Simulation summary

orthorhombic LiCuFe2Te2Se2 (P222_1) by PBEsol => ΔH_f -0.19 eV per atom